DFT results

According to PBEsol against the same mixture relaxed again, tetragonal Pm2YSi2 (No. 127) (compare: mixture) has an E(compound) − E(competing-phase mixture) in PBEsol of -52 meV/atom.